{"formula": "K3Cu2AuAs2", "sg": "C2/m", "xc": "r2SCAN+rVV10 with independent particles and HSE06's gap, where absorption reaches 1 per μm", "photon energy at which the absorption coefficient reaches 1 μm⁻¹ [eV]": 1.76}
{"formula": "Ge4Te2SeS", "sg": "Cm", "xc": "an independent-particle absorption spectrum (r2SCAN, shifted to HSE06's gap)", "photon energy at which the absorption coefficient reaches 1 μm⁻¹ [eV]": 1.04, "high-frequency dielectric constant ε_∞ in the independent-particle approximation": 25.59, "variation of the optical absorption onset with polarisation [eV]": 0.16, "computed offset of the absorption edge above E_g [eV]": 0.10}